Calculated properties

crystal & symmetry & system & method & result \\
\hline
Al3Rh2Ti & - & slab model of the (110) surface, thickness ≈ 8 Å, indices referred to the ordered cell, Cu substituted for the outermost Al & HSE06 & near-Fermi-level density of states (DOS, window half-width ≈ 0.2 eV) 0.507 states/eV per atom \\
CuAuSn & F-43m & - & PBEsol & near-Fermi-level density of states (DOS, window half-width ≈ 0.2 eV) 0.341 states/eV per atom; Fermi velocity averaged over the Fermi surface 12.00 10⁵ m/s; Hill shear modulus 19.10 GPa; aggregate Young's modulus Y (VRH) 54.09 GPa; C11 130.0 GPa; C12 95.31 GPa \\
trigonal Al2LaBaGe2(11-20) & P-3m1 & film 4.3 angstroms in thickness & HSE06 & near-Fermi-level density of states (DOS, window half-width ≈ 0.2 eV) 0.594 states/eV per atom \\
monoclinic AuPd2Pt & C2/m & - & MGGAC & near-Fermi-level density of states (DOS, window half-width ≈ 0.2 eV) 1.229 states/eV per atom; Fermi velocity averaged over the Fermi surface 3.215 10⁵ m/s \\
tetragonal Ag5Pt(110) & P4/mmm & film 8.0 angstroms in thickness & r2SCAN+SOC & near-Fermi-level density of states (DOS, window half-width ≈ 0.2 eV) 0.390 states/eV per atom \\
orthorhombic Ru3B(110) & Cmcm & film 8.0 angstroms in thickness & r2SCAN+D3(BJ)-ATM+SOC & near-Fermi-level density of states (DOS, window half-width ≈ 0.2 eV) 1.037 states/eV per atom \\
orthorhombic In6TiSc5(001) & Immm & film 6.6 angstroms in thickness & HSE06 & near-Fermi-level density of states (DOS, window half-width ≈ 0.2 eV) 0.607 states/eV per atom; spin polarization near EF -13.26 %; highest spin moment of any atom 1.638 Bohr magnetons \\
tetragonal Ru2CaGeAs(100) & I4mm & film 4.2 angstroms in thickness & r2SCAN+rVV10 & near-Fermi-level density of states (DOS, window half-width ≈ 0.2 eV) 0.928 states/eV per atom \\